At the ωB97M-V/SMD//B3LYP-D4 level, the intermediate in the aqueous oxidation of the In-N bond of In(OH)2(H2O)-NH2 (a cluster model of InN) by H2O2 (3 further explicit waters, etchant at 1 mol/L, multistep oxidation; at this point: with the bond whole and a new group other than water on the metal) shows a In-N Wiberg bond order (bond to the leaving group) of 0.34, an intrinsic atomic orbital charge on the central In of 1.54 e and an intrinsic atomic orbital charge on the leaving N of -0.81 e.

According to ωB97M-V/SMD//B3LYP-D4, the intermediate in the aqueous cleavage of the In-N bond of [In(OH)3-NH2]⁻ (a cluster model of InN in an alkali) by F⁻ (3 further explicit waters, etchant at 1 mol/L, a path on which the metal first binds the new group; at this point: with the bond whole and a new group other than water on the metal) (remark: continuum solvation is poor at so high a charge) has a In-N Wiberg bond order (bond to the leaving group) of 0.29, an intrinsic atomic orbital charge on the central In of 1.50 e, an intrinsic atomic orbital charge on the leaving N of -0.81 e and a In-F Wiberg bond order (new bond) of 0.28.

According to ωB97M-V/SMD//B3LYP-D4, the first transition state in the aqueous oxidation of the In-N bond of In(OH)2(H2O)-NH2 (a cluster model of InN) by H2O2 (3 further explicit waters, etchant at 1 mol/L, multistep oxidation; at this point: In-O forms) has a In-N Wiberg bond order (bond to the leaving group) of 0.39, an intrinsic atomic orbital charge on the central In of 1.60 e, an intrinsic atomic orbital charge on the leaving N of -0.80 e and a In-O Wiberg bond order (forming bond) of 0.06.

At the ωB97M-V/SMD//B3LYP-D4 level, the intermediate in the aqueous cleavage of the In-N bond of In(OH)2(H2O)-NHIn(OH)2(H2O) (a cluster model of InN) by HF with H3O⁺ (3 further explicit waters, etchant at 1 mol/L, its parts already together, a path on which the metal first binds the new group; at this point: with the bond whole and a new group other than water on the metal) shows a In-N Wiberg bond order (bond to the leaving group) of 0.44, an intrinsic atomic orbital charge on the central In of 1.59 e, an intrinsic atomic orbital charge on the leaving N of -1.00 e and a In-F Wiberg bond order (new bond) of 0.46.

According to ωB97M-V/SMD//B3LYP-D4, transition state 2 for aqueous-phase rupture of the In–N bond by HF plus H3O⁺ in an In(OH)2(H2O)-NHIn(OH)2(H2O) cluster representing InN (3 further explicit waters, etchant at 1 mol/L, its parts already together, a path on which the metal first binds the new group; at this point: In-N breaks and H transfer) has a In-N Wiberg bond order (bond to the leaving group) of 0.11, an intrinsic atomic orbital charge on the central In of 1.63 e and an intrinsic atomic orbital charge on the leaving N of -1.01 e.

At the ωB97M-V/SMD//B3LYP-D4 level, the second transition state in the aqueous cleavage of the In-N bond of In(OH)2(H2O)-NHIn(OH)2(H2O) (a cluster model of InN) by HF (3 further explicit waters, etchant at 1 mol/L, a path on which the metal first binds the new group; at this point: In-N breaks and H transfer) shows a In-N Wiberg bond order (bond to the leaving group) of 0.11, an intrinsic atomic orbital charge on the central In of 1.63 e and an intrinsic atomic orbital charge on the leaving N of -1.03 e.